formula, system, theory, remark, gain in theoretical tensile strength over the clean boundary (negative if weakened) [%]
interstitial B at the Σ5 (210)[001] symmetric tilt grain boundary in CsCl-type NiAl, "one B atom per 0.37 nm² of boundary, pulled along its normal at 0 K with the lateral lattice held, 88-site bicrystal 5.7 Å across at its narrowest with boundaries 14 Å apart", PBEsol, not checked against measurements; too small to tell from the scatter between runs, 0.0
H interstitial at the Σ5 (310)[001] symmetric tilt GB in fcc Cu, "one H atom per 0.20 nm² of boundary, pulled along its normal at 0 K with the lateral lattice held, 40-site bicrystal 3.6 Å across at its narrowest with boundaries 12 Å apart", RPBE, not checked against measurements, -12.2